Crystal  Symmetry  Theory  Energy of formation [eV/atom]
GeNbO6Zr  #156  MACE-MPA-0 (machine-learned potential)  -2.44
Se8Ta3W  #65  DFT-PBEsol  -0.48